- amorphous InGaZnO4 of low density (5.53 g/cm³), O atom (bonded to 2 Ga and 1 Zn at 1.86 to 1.94 Å), defect-free, quenched sample 5: LAK on r2SCAN geometries (remark: such values missed their lab check; a learned potential made the glass) quadrupole coupling C_Q of ¹⁷O 5.36 MHz
- amorphous SiO2 surface with 4.1 OH groups per nm², loss peak (mostly the antisymmetric C-H stretch of CH3 bonded to N) in the infrared difference spectrum (after less before, reacting groups only, field normal to the surface, 20 cm-1 line width) of the step O-H* + O-Hf(C5H5)(NMe2)2* → (O)2Hf(C5H5)(NMe2)* + HNMe2 (earlier: HfCp(NMe2)3 binds at O-H and loses NMe2 as HNMe2), cell area 1.5 nm²: r2SCAN+rVV10 (remark: such values missed their lab check in r2SCAN+rVV10; one small patch, and a learned potential made the glass; the product may have lower forms) harmonic wavenumber 3109 cm-1